Computed values

L12 PdAu3 (space group Pm-3m); r2SCAN; V/N: 16.8 A^3/atom
ordered GaP0.8As0.2(100) surface (space group Imm2), slab thickness = 3.9 Å; PBE; EA: 3.65 eV
Nb4SiTe4 (space group Pbam), two-dimensional crystal, layer number N = 1; optB88-vdW; EA: 4.94 eV
α-GeTe (space group R3m), neutral Te-on-Ge antisite, under -1.6% of biaxial strain in the (0001) plane, 32-atom cell, Te-rich; PBEsol; formation energy: 0.77 eV
Ti2WMoAl12 (space group I4/mmm), neutral Ti vacancy, 32-atom cell; PBEsol; D(E) averaged from about 0.4 eV below to about 0.4 eV above EF: 0.397 states/eV per atom
GaAlAsBi (space group R3m), neutral Ga vacancy, 28-atom cell, from the pure elements; LDA; formation energy: 1.67 eV
ordered GaAs0.5Sb0.5(11-20) surface (space group P3m1), slab thickness = 8.4 Å; HSEsol; EA: 3.74 eV
AgAlSb4O12 (space group P2/m), Sn(Sb) center (site 2 of 2), 25% Sn doping; LDA (remark: doubtful); D(E) averaged from about 0.4 eV below to about 0.4 eV above EF: 0.211 states/eV per atom
CsI3 (space group Pnma), (010) surface, 10.2 Å film; LDA (remark: doubtful: it includes the strain energy of another functional's geometry); γ_surf: 0.12 J/m^2
LuFe2 (space group Fd-3m), Zn(Fe) center, 1 of 16 replaced; PET-OMat-S (machine-learned potential); ΔE_sub: 0.05 eV
ordered ZrGe0.5Si1.5N4 (space group R3m); PBEsol; stiffness matrix element C44: 86.68 GPa; highest zone-center phonon frequency of the computed cell: 910.0 cm⁻¹; VRH Poisson's ratio: 0.311; longitudinal sound speed in the polycrystalline material: 8.044 km s⁻¹; polycrystalline transverse sound velocity: 4.214 km s⁻¹; Debye temperature ΘD from the average sound velocity: 643.2 K
tetragonal Zr2Fe(101) surface, slab thickness = 10.4 Å; PBEsol; vacuum work function: 3.81 eV